amorphous SiO$_{2}$ surface carrying 4.1 × 10¹⁴ OH/cm², band of the Si-O stretch of OH bonded to Si (mixed with the motion of the slab's own bonds; the higher in wavenumber of 2 such; one mode per cell) at the reacting site before the step O-H* + O-Si(nPr)Cl2* → (O)2Si(nPr)Cl* + HCl (earlier: Si(nPr)Cl3 binds at O-H and loses Cl as HCl), 1.5 nm² surface cell; r2SCAN+rVV10 (remark: not checked against measurements; one small patch, and a learned potential made the glass); out-of-plane IR intensity per cell: 91 km/mol
monoclinic HfO2 (P21/c), Al on Hf's site next to a vacancy of O, on the O site with 3 Hf neighbours at a mean 2.08 Å, net spin 0 μB at charge +1 and 1 μB at charge 0; DFT-r2SCAN (remark: such values missed their lab check); reorganization energy in charge state +1, from the optimized geometry of charge state 0: 1.13 eV; HR factor, q = +1, starting at the q = 0 geometry: 37; effective phonon energy ħΩ in charge state +1, along the +1/0 configuration coordinate: 25 meV; reorganization energy in charge state 0, from the optimized geometry of charge state +1: 1.07 eV; HR factor, q = 0, starting at the q = +1 geometry: 35; effective phonon energy ħΩ in charge state 0, along the +1/0 configuration coordinate: 25 meV